Calculated properties

- monoclinic Al4Y2Sr6O15 [#5]: r2SCAN meta-GGA one-dimensional rms displacement of Sr atoms at 298 K 0.097 Å, one-dimensional rms displacement of Y atoms at 298 K 0.067 Å, one-dimensional rms displacement of Al atoms at 298 K 0.067 Å, one-dimensional rms displacement of O atoms at 298 K 0.105 Å
- CrB-type VB: r2SCAN meta-GGA one-dimensional rms displacement of V atoms at 298 K 0.045 Å, one-dimensional rms displacement of B atoms at 298 K 0.057 Å